Computed values

According to DFT (r2SCAN), Sc2Rh4Ga3 (C2/m) has a density of 8.68 g/cm³.